Calculated properties

amorphous MoO3 with 4.1 OH per nm² (a model of molybdenum's native oxide) versus amorphous Si3N4 with 4.3 NH2 and 4.3 NH per nm², initial uptake of MoF6 with no inhibitor, P_prec = 10 Pa by transition-state theory on optB88-vdW//r²SCAN+rVV10 (no better than guessing on published processes) (remark: r2SCAN+rVV10 missed its lab check on sticking probabilities; first steps on ideal surfaces, not a film's selectivity; one patch of a glass that a learned potential made; the limits are for a further step that takes 1 s or no time; the slab has a lower form; this approach missed its lab check on selectivity; uptake on oxidised Mo is rough) => lower limit of log10 of the uptake rate on oxidised Mo over that on Si3N4 (250 °C) -11.1, lower limit of log10 of the uptake rate on oxidised Mo over that on Si3N4 (400 °C) -8.1, lower limit of log10 of the uptake rate on oxidised Mo over that on Si3N4 (550 °C) -7.3, upper limit of log10 of the uptake rate on oxidised Mo over that on Si3N4 (250 °C) -4.1, upper limit of log10 of the uptake rate on oxidised Mo over that on Si3N4 (400 °C) -2.4, upper limit of log10 of the uptake rate on oxidised Mo over that on Si3N4 (550 °C) -1.6